(110) surface of molybdenum with a 2×1 superstructure of oxygen in threefold hollows at half-monolayer coverage, surface Mo atom (bonded to 2 O and 10 Mo, and to O of the adsorbate; 1.1 Å below the adsorbate-free surface's top heavy atom) beside intact adsorbed W(CO)6, areal coverage of 0.89 per square nanometer
functional: RPBE ΔSCF on r2SCAN+rVV10 geometries
remark: its lab check passed, but had no case like this; at best metastable, as a reacted form is lower
Mo 3d5/2 core-level binding energy relative to E_F (calibrated against one experimental peak): 228.25 eV
Mo 3d5/2 BE shift from the substrate signal: 0.35 eV

monoclinic Al7BN8 [Cm, #8], substitutional W on the Al site, ordered alloy, Wyckoff position 4b, coordinated by 4 N at an average distance of 1.90 Å
functional: DFT (r2SCAN)
remark: this charge state isn't settled
Q_Bader(W), q = 0: 1.53 e
Q_Bader(W), q = -2: 0.53 e

gaseous SiCpF3⁺, doublet, cation of: (cyclopentadienyl)trifluorosilane
functional: ωB97X-D3(BJ)
shortest centre–ligand Si–C bond distance: 1.902 Å
maximum Si–C distance (central atom to ligand): 3.659 Å
central atom–ligand distance d(Si–F): 1.562 Å
minimum Cp–Si–F angle: 84 °
largest Cp(centroid)–Si–F angle: 117 °
smallest F–Si–F bond angle: 111 °

gas-phase formation of HfH(CH3O)3 and CH3OSiH2SiH3 from Hf(CH3O)4 and Si2H6 via ligand exchange
functional: ωB97X-D3(BJ)
first reactant's reacting Hf–O bond length: 1.93 Å
Hf-O Mayer BO (reacting bond, reactant 1): 0.98
Hirshfeld atomic charge on hafnium in reactant 1: 0.88 e
reacting Si-H bond distance in reactant 2: 1.49 Å
Si–H Mayer bond order in the second reactant (reacting bond): 0.95
Hirshfeld atomic charge of Si at the reaction center in reactant 2: 0.2 e

β-Ga2O3 [C2/m, #12], complex formed by an O vacancy and substitutional C on the O site, charge +2, on the O site with 4 Ga at 1.87 to 2.08 Å and the O site with 3 Ga at 1.84 to 1.94 Å, atom: O with 1 C at 1.57 Å and 2 Ga at 1.94 to 1.96 Å, 1.6 Å from the defect
functional: PBEsol ΔSCF on r2SCAN geometries
remark: such values missed their lab check
oxygen 1s core-electron binding energy minus its value at the same site in the defect-free lattice: 2.37 eV
O 1s core-level binding energy shift relative to the average over O sites in the perfect crystal: 2.48 eV

a-GaZnO (Ga:Zn = 1:5), Zn atom (bonded to 4 O; 2.58 Å from the defect) at interstitial H (charge +1; as a hydroxyl; nearest metals Zn at 2.4 Å, Zn at 2.6 Å, Zn at 2.6 Å, Zn at 2.6 Å and Zn at 2.7 Å)
functional: LAK on r2SCAN geometries
remark: such values missed their lab check; a learned potential made the glass
nuclear quadrupole coupling constant C_Q of ⁶⁷Zn: 19.8 MHz

reaction Ti(N(CH3)2)3(Cp)* → Ti(N(CH3)2)2(Cp)* + N(CH3)2* on Si-terminated C49-TiSi2(021) (axes a < c < b)
functional: RPBE//rev-vdW-DF2
remark: this method puts whole depositions too far uphill
ΔE_r (each adsorbed species calculated separately): -0.58 eV

β-ZrF4(100), reaction Zr* + 4 F* + 2 NH3(g) → Zr vacancy + ZrF4(NH3)2(g) at a top Zr atom (originally bonded to 6 F), 1.54 nm² cell
functional: rev-vdW-DF2//r2SCAN+rVV10
remark: not checked against measurements
energy change of the overall reaction per etched atom: 0.89 eV